Compound & Symmetry & System & Theory & Calculated E_gap [eV] \\
\hline
MgCdSSe & Cm & - & vdW-DF-cx & 1.57 \\
Pb2HgF6 & #71 & - & HSE06 & 4.22 \\
(101)-oriented BaScAs surface & #129 & slab thickness = 15.9 Å & HISS & 0.00 \\
(010)-oriented MgMnZn6 surface & #38 & slab thickness = 4.1 Å & HSE06 & 0.00 \\